crystal, symmetry, theory, result
TiCoCuZn, F-43m, r²SCAN+SOC, magnetic anisotropy constant -0.22 MJ/m³; magnetic anisotropy energy -0.072 meV per magnetic atom
Sc3Ru2Ag, "P4/mmm, No. 123", r2SCAN, plasma frequency 4.56 eV; rms Fermi velocity 5.50 ×10⁵ m/s; resistivity times mean free path 14.0 ×10⁻¹⁶ Ω m²; lowest plasma frequency 3.62 eV; highest plasma frequency 6.01 eV; resistivity times mean free path along best axis 8.95 ×10⁻¹⁶ Ω m²
Cu2CdGeTe2Se2, Fmm2, r²SCAN+rVV10, "electrons per atom (filled shells, Ge 4p) 2.3; electrons per atom (filled shells, Te 5s) 1.8; band centre from the Fermi level (filled shells, Te 5s) -11.82 eV; electrons per atom (filled shells, Te 5p) 4.6; band centre from the Fermi level (filled shells, Te 5p) -3.31 eV; electrons per atom (filled shells, Se 4p) 4.7"
Zn8Si, "I4/mmm, No. 139", r2SCAN, interband ε2 (3 eV) 12; interband ε2 (5 eV) 1.9